Computed values

Q: What does DFT-r2SCAN give for Hf2SiO (space group P6_3/mmc, no. 194) (remark: without LO-TO splitting)?
A: The highest Γ-point phonon frequency is 458 cm⁻¹.